Simulation summary

Formula & System & Theory & Remark & Result \\
\hline
hydrogen-terminated Si(001) 2×1 surface & loss peak (mostly the Si-H stretch of SiH2 bonded to two Si; the higher in wavenumber of 2 such) in the infrared difference spectrum (after less before, reacting groups only, field normal to the surface, 20 cm-1 line width) of the step H* + H* → H2(g) (with both atoms from the first of two neighbouring top atoms that aren't dimerised (SiH-H and GeH-H); each site atom also has an outer H), cell area 2.4 nm² & r2SCAN+rVV10 & the product may have lower forms & band position (harmonic approximation) 2199 cm-1 \\
amorphous SiO$_2$ surface model (OH coverage = 4.1 nm⁻²) & band of the Si-O stretch of OH bonded to Si (mixed with the motion of the slab's own bonds; Si-O stretch of O bonded to Hf and Si; one mode per cell) at the reacting site before the step O-H* + (O)2HfCl2* → (O)3HfCl* + HCl (earlier: HfCl4 binds at O-H and loses Cl as HCl, then the grafted group loses Cl as HCl to another O-H), cell area 1.5 nm² & rev-vdW-DF2 & such values missed their lab check in r2SCAN+rVV10; one small patch, and a learned potential made the glass & band position (harmonic approximation) 976 cm-1 \\
m-hafnium dioxide & $\mathrm{Lu_{Hf}}$-$\mathrm{Si_{Hf}}$ associate, charge -1, C1 symmetry, local vibrational mode: the 2nd highest of 2, mainly a stretch of O-Si & RPBE at r2SCAN's lattice & its lab check passed, but had no case like this; may lie within the host's longitudinal optical band & harmonic wavenumber ν̃ 840 cm-1 \\
β-Si3N4(0001) with 6.0 F and 6.0 NH per nm² & band of the Si-F stretch of F bonded to Si (mixed with the motion of the slab's own bonds; 9 modes per cell), 1.5 nm² cell & rev-vdW-DF2 & such values missed their lab check in r2SCAN+rVV10 & intensity-weighted mean harmonic frequency 846 cm-1 \\
amorphous Al$_2$O$_3$ surface model (OH coverage = 7.2 nm⁻²) & gain peak (mostly the umbrella of CH3 bonded to Si) in the infrared difference spectrum (after less before, reacting groups only, field normal to the surface, 20 cm-1 line width) of the step O-H* + SiMe3(NMe2) → O-SiMe3* + HNMe2, cell area 1.1 nm² & r2SCAN+rVV10 & such values missed their lab check in r2SCAN+rVV10; one small patch, and a learned potential made the glass; the product may have lower forms & band position (harmonic approximation) 1263 cm-1 \\
4H-silicon carbide & $\mathrm{B_{C}}$-$\mathrm{O_{C}}$ associate, 4H polytype, charge +1, Cs symmetry, local vibrational mode: the only one, mainly a stretch of Si-B & PBEsol at r2SCAN's lattice & may lie within the host's longitudinal optical band & harmonic wavenumber ν̃ 959 cm-1 \\
germanium (Ge) & $\mathrm{P_{Ge}}$-$\mathrm{H_{i}}$ associate, at the measured lattice, charge 0, C3v symmetry, local vibrational mode: the 4th highest of 4 & r2SCAN meta-GGA & the structure may be metastable in r2SCAN & harmonic wavenumber ν̃ 302 cm-1 \\
gallium(III) nitride (GaN) & $\mathrm{Li_{Ga}}$-$\mathrm{Sn_{Ga}}$ associate, charge 0, C1 symmetry, local vibrational mode: the 3rd highest of 5, in a phonon gap & PBEsol at r2SCAN's lattice & its lab check passed, but had no case like this & harmonic wavenumber ν̃ 390 cm-1 \\
bare ruthenium (0001) substrate & band of the C-N stretch of NH bonded to C and Ru (mixed with the bend of CH bonded to two C and Ru; one mode per cell) at the reacting site after the step aniline → NHPh* + H* (aniline dissociates at a bond to H), cell area 1.0 nm² & r2SCAN+rVV10 & such values missed their lab check in r2SCAN+rVV10; the product may have lower forms & band position (harmonic approximation) 1270 cm-1 \\